Simulation summary

| formula | space group | theory | remark | result | experimental value |
|---|---|---|---|---|---|
| Ca₄SmO(BO₃)₃ | Cm | r2SCAN meta-GGA | - | high-frequency dielectric constant 3.04; ionic permittivity 7.51; optical index n 1.74; linear birefringence 0.034; normal-incidence reflectivity from ε_∞ 0.073; electronic polarizability 21.9 Å³ per formula unit | - |
| CaGa₂O(BO₃)₂ | R32 | HSE06 hybrid DFT | - | high-frequency dielectric constant 2.49; optical index n 1.58; linear birefringence 0.044; normal-incidence reflectivity from ε_∞ 0.050; electronic polarizability 13.1 Å³ per formula unit | - |
| PSe | P2₁/c | HSE06 hybrid DFT | - | high-frequency dielectric constant 5.84; optical index n 2.42; linear birefringence 0.495; normal-incidence reflectivity from ε_∞ 0.172; electronic polarizability 7.77 Å³ per formula unit | - |
| CsSbS2 | P21/c | HSE06 hybrid DFT | - | high-frequency dielectric constant 5.08; optical index n 2.25; linear birefringence 0.416; normal-incidence reflectivity from ε_∞ 0.148; electronic polarizability 17.7 Å³ per formula unit | - |
| Ba₂GaHP₄O₁₄ | P1̄ | HSE06 hybrid DFT | - | high-frequency dielectric constant 2.72; optical index n 1.65; linear birefringence 0.040; normal-incidence reflectivity from ε_∞ 0.060; electronic polarizability 24.2 Å³ per formula unit | - |
| Ta₃SBr₇ | Cm | HSE06 hybrid DFT | - | high-frequency dielectric constant 5.57; optical index n 2.36; linear birefringence 0.456; normal-incidence reflectivity from ε_∞ 0.164; electronic polarizability 39.6 Å³ per formula unit | - |
| La₆Ge₂RuS₁₄ | P3 | r2SCAN meta-GGA | - | high-frequency dielectric constant 6.82; ionic permittivity 9.50; optical index n 2.61; linear birefringence 0.041; normal-incidence reflectivity from ε_∞ 0.199; electronic polarizability 85.1 Å³ per formula unit | - |
| Ca₂BN₂F | Pnma | r2SCAN meta-GGA | - | high-frequency dielectric constant 3.47; ionic permittivity 6.34; optical index n 1.86; linear birefringence 0.164; normal-incidence reflectivity from ε_∞ 0.091; electronic polarizability 8.94 Å³ per formula unit | - |
| Sr₂Ca₂BiSbO | I4mm | r²SCAN and r²SCAN+rVV10 | - | high-frequency dielectric constant 7.82; ionic permittivity 9.92; optical index n 2.80; linear birefringence 0.133; normal-incidence reflectivity from ε_∞ 0.224; electronic polarizability 32.3 Å³ per formula unit | - |
| Sr₃SF₃ | R3̄ | HSE06 hybrid DFT | - | high-frequency dielectric constant 3.96; optical index n 1.99; linear birefringence 0.068; normal-incidence reflectivity from ε_∞ 0.109; electronic polarizability 18.3 Å³ per formula unit | - |
| Ba3SrF8 | I4/mmm | HSE06 hybrid DFT | - | high-frequency dielectric constant 2.18; optical index n 1.48; linear birefringence 0.000; normal-incidence reflectivity from ε_∞ 0.037; electronic polarizability 15.3 Å³ per formula unit | - |
| MgMn2Se3 | Immm | HSE06 hybrid DFT | - | high-frequency dielectric constant 7.29; optical index n 2.70; linear birefringence 0.020; normal-incidence reflectivity from ε_∞ 0.211; electronic polarizability 19.6 Å³ per formula unit | - |
| CrSnMoO₆ | P4₂nm | HSE06 hybrid DFT | - | high-frequency dielectric constant 5.53; optical index n 2.35; linear birefringence 0.145; normal-incidence reflectivity from ε_∞ 0.162; electronic polarizability 14.3 Å³ per formula unit | - |
| CrNb₃(PO₄)₆ | R3 | r²SCAN+U and HSE06 | - | high-frequency dielectric constant 3.16; ionic permittivity 7.28; optical index n 1.78; linear birefringence 0.032; normal-incidence reflectivity from ε_∞ 0.078; electronic polarizability 47.5 Å³ per formula unit | - |
| Ba₂B₂O₅ | P1̄ | r2SCAN meta-GGA | - | high-frequency dielectric constant 2.87; ionic permittivity 6.35; optical index n 1.70; linear birefringence 0.086; normal-incidence reflectivity from ε_∞ 0.067; electronic polarizability 13.0 Å³ per formula unit | - |
| Sr₂RuO₅ | Pnma | PBEsol+U | has imaginary modes | high-frequency dielectric constant 10.5; optical index n 3.25; linear birefringence 0.254; normal-incidence reflectivity from ε_∞ 0.280; electronic polarizability 18.9 Å³ per formula unit; highest polar LO phonon frequency 740 cm⁻¹ | - |
| La2Si2O7 | P1 | HSE06 hybrid DFT | - | high-frequency dielectric constant 3.26; optical index n 1.81; linear birefringence 0.030; normal-incidence reflectivity from ε_∞ 0.082; electronic polarizability 15.1 Å³ per formula unit | La2Si2O7 (phase not stated): refractive index 1.752 (at 589 nm, least principal value) |
| KCuCrF₆ | P2₁/c | HSE06 hybrid DFT | - | high-frequency dielectric constant 2.26; optical index n 1.50; linear birefringence 0.026; normal-incidence reflectivity from ε_∞ 0.041; electronic polarizability 8.56 Å³ per formula unit | - |
| Bi₂CuO₄ | I4cm | HSE06 hybrid DFT | - | high-frequency dielectric constant 5.34; optical index n 2.31; linear birefringence 0.019; normal-incidence reflectivity from ε_∞ 0.157; electronic polarizability 15.3 Å³ per formula unit | - |
| Ca3Ga3SbSi2O14 | P321 | HSE06 hybrid DFT | - | high-frequency dielectric constant 3.03; optical index n 1.74; linear birefringence 0.028; normal-incidence reflectivity from ε_∞ 0.073; electronic polarizability 27.3 Å³ per formula unit | - |
| Rb₃GaO₃ | C2/m | r2SCAN meta-GGA | - | high-frequency dielectric constant 2.91; ionic permittivity 6.01; optical index n 1.70; linear birefringence 0.066; normal-incidence reflectivity from ε_∞ 0.068; electronic polarizability 13.0 Å³ per formula unit | - |
| HoCrTeO₆ | P3̄1c | HSE06 hybrid DFT | - | high-frequency dielectric constant 3.81; optical index n 1.95; linear birefringence 0.155; normal-incidence reflectivity from ε_∞ 0.104; electronic polarizability 12.6 Å³ per formula unit | - |
| InGa3N4 | P-43m | HSE06 hybrid DFT | - | high-frequency dielectric constant 5.63; optical index n 2.37; linear birefringence 0.000; normal-incidence reflectivity from ε_∞ 0.166; electronic polarizability 14.3 Å³ per formula unit | - |
| YAlTeO6 | P-31c | HSE06 hybrid DFT | - | high-frequency dielectric constant 3.36; optical index n 1.83; linear birefringence 0.055; normal-incidence reflectivity from ε_∞ 0.087; electronic polarizability 11.2 Å³ per formula unit | - |